Within HSE06, vanadium at the gallium position in beta-Ga2O3 (space group C2/m) (charge +1, spin 1/2, on the Ga site with 6 O at a mean 2.00 Å, about Cs symmetry, nucleus: Ga with 6 O at 1.93 to 2.08 Å, 3.07 Å from the atom with the most spin, mean of 2 alike) (remark: the isotropic part lacks core polarization) is found to have an A_iso(⁶⁹Ga) of 77.4 MHz and a ⁶⁹Ga anisotropic hyperfine parameter b (A∥ = a + 2b) of 2.20 MHz.
ZrO2:Be (Pca2₁, 3.12% cation-site substitution, 1.56% of O sites vacant for charge balance) ((111) film, biaxial strain ε = +2%, one Zr31BeO63 quasirandom cell, lowest-lying unconstrained +P to −P path found, 32 f.u.) was studied in HSE06 on r2SCAN+rVV10 geometries (remark: not checked against measurements), where its polarisation switching barrier equals 20.2 meV per formula unit.
A defect pair of magnesium at the silicon position and a native carbon interstitial in 4H-SiC (space group P63mc) (4H polytype, charge -1, spin 1/2, on the quasi-cubic site of Si, about Cs symmetry, nucleus: C with 4 Si at 1.88 to 1.91 Å, 2.7 Å from the atom with the most spin, mean of 2 alike) was studied in HSE06, where its ¹³C isotropic hyperfine parameter a_iso equals 52.1 MHz, its anisotropic ¹³C HFC A_aniso (A∥ = A_iso + 2A_aniso) equals 4.51 MHz, its net spin within the atom's Voronoi cell equals 0.048 electrons, its integrated s spin density inside the atomic PAW sphere equals 0.008 electrons and its p-orbital spin population in the atom's PAW sphere equals 0.025 electrons.
Within PBEsol, polar o-HfO2 co-doped with cation-site La (6.25%) and anion-site H (3.12%) (fully relaxed, one Hf30La2O62H2 special quasirandom structure (SQS), single-domain, x_1 along the long axis and x_3 along P, with P referenced to fluorite) (remark: not checked against measurements) is found to have a piezoelectric tensor component e33 of -1.38 C m⁻², a piezoelectric tensor component e31 of -1.57 C m⁻², a piezoelectric tensor component e32 of -1.37 C m⁻², a piezoelectric tensor component e15 of -0.25 C m⁻² and a piezoelectric tensor component e24 of 0.59 C m⁻².